Calculated properties

binary-encounter-Bethe (BEB) theory on G0W0 levels//ωB97X-D3(BJ) gives gaseous Mn(OH)(acac) (name: (acetylacetonato)(hydroxo)manganese) (remark: not checked against measurements) a σ_ion (total, electron impact, 10 eV) of 0.182 Å², a σ_ion (total, electron impact, 12 eV) of 0.899 Å², a σ_ion (total, electron impact, 15 eV) of 2.63 Å², a σ_ion (total, electron impact, 20 eV) of 6.88 Å², a σ_ion (total, electron impact, 30 eV) of 13.3 Å² and a σ_ion (total, electron impact, 50 eV) of 19.3 Å².

binary-encounter-Bethe (BEB) theory on G0W0 levels//ωB97X-D3(BJ) predicts that gaseous Zn(acac)2 (name: bis(acetylacetonato)zinc) (remark: not checked against measurements) has a σ_ion (total, electron impact, 10 eV) of 0.443 Å², a σ_ion (total, electron impact, 12 eV) of 1.46 Å², a σ_ion (total, electron impact, 15 eV) of 3.98 Å², a σ_ion (total, electron impact, 20 eV) of 10.4 Å², a σ_ion (total, electron impact, 30 eV) of 20.4 Å² and a σ_ion (total, electron impact, 50 eV) of 29.7 Å².

binary-encounter-Bethe (BEB) theory on G0W0 levels//ωB97X-D3(BJ) predicts that gaseous ReI5 (name: rhenium pentaiodide) (remark: not checked against measurements) has a σ_ion (total, electron impact, 10 eV) of 1.56 Å², a σ_ion (total, electron impact, 12 eV) of 5.27 Å², a σ_ion (total, electron impact, 15 eV) of 12.2 Å², a σ_ion (total, electron impact, 20 eV) of 20.8 Å², a σ_ion (total, electron impact, 30 eV) of 30.3 Å² and a σ_ion (total, electron impact, 50 eV) of 34.9 Å².

binary-encounter-Bethe (BEB) theory on G0W0 levels//ωB97X-D3(BJ) gives gaseous NiCl2(PH3) (name: dichloro(phosphine)nickel) (remark: not checked against measurements) a σ_ion (total, electron impact, 10 eV) of 0.00245 Å², a σ_ion (total, electron impact, 12 eV) of 0.474 Å², a σ_ion (total, electron impact, 15 eV) of 2.29 Å², a σ_ion (total, electron impact, 20 eV) of 5.42 Å², a σ_ion (total, electron impact, 30 eV) of 9.77 Å² and a σ_ion (total, electron impact, 50 eV) of 13.4 Å².

binary-encounter-Bethe (BEB) theory on G0W0 levels//ωB97X-D3(BJ) gives gaseous Rh(hfac) (name: (hexafluoroacetylacetonato)rhodium) (remark: not checked against measurements; a ground state's spin is unsure) a σ_ion (total, electron impact, 10 eV) of 0.208 Å², a σ_ion (total, electron impact, 12 eV) of 1.06 Å², a σ_ion (total, electron impact, 15 eV) of 2.67 Å², a σ_ion (total, electron impact, 20 eV) of 6.58 Å², a σ_ion (total, electron impact, 30 eV) of 13.8 Å² and a σ_ion (total, electron impact, 50 eV) of 21.3 Å².

binary-encounter-Bethe (BEB) theory on G0W0 levels//ωB97X-D3(BJ) predicts that gaseous Pt(C2Me2)(CO)2 (name: (2-butyne)dicarbonylplatinum) (remark: not checked against measurements) has a σ_ion (total, electron impact, 10 eV) of 0.497 Å², a σ_ion (total, electron impact, 12 eV) of 1.82 Å², a σ_ion (total, electron impact, 15 eV) of 3.99 Å², a σ_ion (total, electron impact, 20 eV) of 8.85 Å², a σ_ion (total, electron impact, 30 eV) of 16.1 Å² and a σ_ion (total, electron impact, 50 eV) of 22.0 Å².

binary-encounter-Bethe (BEB) theory on Hartree-Fock orbitals with an ωB97M-V threshold predicts that gaseous AuI2 (name: gold diiodide) (remark: not checked against measurements) has a σ_ion (total, electron impact, 10 eV) of 0.364 Å² and a σ_ion (total, electron impact, 12 eV) of 1.45 Å².

binary-encounter-Bethe (BEB) theory on G0W0 levels//ωB97X-D3(BJ) gives gaseous SnCl3(StBu) (name: (tert-butanethiolato)trichlorotin) (remark: not checked against measurements) a σ_ion (total, electron impact, 10 eV) of 0.0270 Å², a σ_ion (total, electron impact, 12 eV) of 0.560 Å², a σ_ion (total, electron impact, 15 eV) of 3.96 Å², a σ_ion (total, electron impact, 20 eV) of 10.9 Å², a σ_ion (total, electron impact, 30 eV) of 20.4 Å² and a σ_ion (total, electron impact, 50 eV) of 27.6 Å².

binary-encounter-Bethe (BEB) theory on Hartree-Fock orbitals with an ωB97M-V threshold gives gaseous VBr4 (name: vanadium tetrabromide) (remark: not checked against measurements; its ionization threshold is unsure) a σ_ion (total, electron impact, 10 eV) of 0.0209 Å², a σ_ion (total, electron impact, 12 eV) of 0.290 Å² and a σ_ion (total, electron impact, 15 eV) of 2.68 Å².

binary-encounter-Bethe (BEB) theory on G0W0 levels//ωB97X-D3(BJ) predicts that gaseous V(tBu)Cl3 (name: (tert-butyl)trichlorovanadium) (remark: not checked against measurements) has a σ_ion (total, electron impact, 10 eV) of 0.0585 Å², a σ_ion (total, electron impact, 12 eV) of 0.565 Å², a σ_ion (total, electron impact, 15 eV) of 3.49 Å², a σ_ion (total, electron impact, 20 eV) of 9.36 Å², a σ_ion (total, electron impact, 30 eV) of 17.5 Å² and a σ_ion (total, electron impact, 50 eV) of 24.1 Å².

binary-encounter-Bethe (BEB) theory on G0W0 levels//ωB97X-D3(BJ) gives gaseous SeBr(NH2) (name: amidobromoselenium) (remark: not checked against measurements) a σ_ion (total, electron impact, 10 eV) of 0.238 Å², a σ_ion (total, electron impact, 12 eV) of 1.08 Å², a σ_ion (total, electron impact, 15 eV) of 2.92 Å², a σ_ion (total, electron impact, 20 eV) of 5.63 Å², a σ_ion (total, electron impact, 30 eV) of 9.04 Å² and a σ_ion (total, electron impact, 50 eV) of 11.4 Å².

binary-encounter-Bethe (BEB) theory on Hartree-Fock orbitals with an ωB97M-V threshold predicts that gaseous Mg(EtCp)F (name: (ethylcyclopentadienyl)fluoromagnesium) (remark: not checked against measurements) has a σ_ion (total, electron impact, 10 eV) of 0.393 Å², a σ_ion (total, electron impact, 12 eV) of 1.15 Å², a σ_ion (total, electron impact, 15 eV) of 2.40 Å², a σ_ion (total, electron impact, 20 eV) of 6.06 Å², a σ_ion (total, electron impact, 30 eV) of 11.8 Å² and a σ_ion (total, electron impact, 50 eV) of 16.9 Å².

binary-encounter-Bethe (BEB) theory on G0W0 levels//ωB97X-D3(BJ) predicts that gaseous PH2(OiPr) (name: isopropoxyphosphine) (remark: not checked against measurements) has a σ_ion (total, electron impact, 10 eV) of 0.0219 Å², a σ_ion (total, electron impact, 12 eV) of 0.477 Å², a σ_ion (total, electron impact, 15 eV) of 1.83 Å², a σ_ion (total, electron impact, 20 eV) of 5.04 Å², a σ_ion (total, electron impact, 30 eV) of 9.85 Å² and a σ_ion (total, electron impact, 50 eV) of 13.7 Å².

binary-encounter-Bethe (BEB) theory on G0W0 levels//ωB97X-D3(BJ) gives gaseous Ti(allyl)Cl3 (name: (allyl)trichlorotitanium) (remark: not checked against measurements) a σ_ion (total, electron impact, 10 eV) of 0.0875 Å², a σ_ion (total, electron impact, 12 eV) of 0.554 Å², a σ_ion (total, electron impact, 15 eV) of 3.35 Å², a σ_ion (total, electron impact, 20 eV) of 8.43 Å², a σ_ion (total, electron impact, 30 eV) of 15.3 Å² and a σ_ion (total, electron impact, 50 eV) of 20.7 Å².

binary-encounter-Bethe (BEB) theory on Hartree-Fock orbitals with an ωB97M-V threshold predicts that gaseous Zr(OMe)4(PH3) (name: tetramethoxo(phosphine)zirconium) (remark: not checked against measurements) has a σ_ion (total, electron impact, 10 eV) of 0.100 Å², a σ_ion (total, electron impact, 12 eV) of 0.602 Å², a σ_ion (total, electron impact, 15 eV) of 2.70 Å², a σ_ion (total, electron impact, 20 eV) of 7.85 Å², a σ_ion (total, electron impact, 30 eV) of 16.1 Å² and a σ_ion (total, electron impact, 50 eV) of 23.3 Å².

binary-encounter-Bethe (BEB) theory on G0W0 levels//ωB97X-D3(BJ) predicts that gaseous MoOBr2 (name: dibromooxomolybdenum) (remark: not checked against measurements) has a σ_ion (total, electron impact, 10 eV) of 0.0498 Å², a σ_ion (total, electron impact, 12 eV) of 0.606 Å², a σ_ion (total, electron impact, 15 eV) of 2.86 Å², a σ_ion (total, electron impact, 20 eV) of 6.49 Å², a σ_ion (total, electron impact, 30 eV) of 10.9 Å² and a σ_ion (total, electron impact, 50 eV) of 14.0 Å².